ζ-V$_2$O$_5$ | r2SCAN meta-GGA | mean electron effective mass 2.10 m_e
Ba$_2$Ge [Fm$\bar{3}$m, cubic] | r2SCAN meta-GGA | mean electron effective mass 0.84 m_e
ScNpBr$_6$ [C2/m, monoclinic] | r2SCAN+rVV10 | mean electron effective mass 1.30 m_e
Bi$_2$GeS$_4$ [R$\bar{3}$m, rhombohedral] | r2SCAN+rVV10 | mean electron effective mass 0.27 m_e
Rb$_2$BaOs$_2$O$_7$ [I4/mmm, tetragonal] | r2SCAN meta-GGA | mean electron effective mass 0.89 m_e
Sr$_2$OsO$_6$ [P2$_1$/c, monoclinic] | r2SCAN meta-GGA | mean electron effective mass 1.80 m_e
CsZnBr$_3$ [C2/m, monoclinic] | r2SCAN+rVV10 | mean electron effective mass 0.38 m_e
C$_{16}$H$_{28}$O$_2$S$_2$Si$_4$ [P$\bar{1}$, triclinic] | r2SCAN+rVV10 | mean electron effective mass 17.00 m_e
Ta(NH$_3$)$_3$F$_5$ [P2$_1$/c, monoclinic] | r2SCAN+rVV10 | mean electron effective mass 14.00 m_e
MgZr2F10 [C2/c] | r2SCAN meta-GGA | mean electron effective mass 6.00 m_e
LiSH [Ama2] | r2SCAN meta-GGA | mean electron effective mass 0.57 m_e
C$_{12}$H$_{10}$BrN$_3$O$_2$S [P$\bar{1}$, triclinic] | r2SCAN+rVV10 | mean electron effective mass 4.00 m_e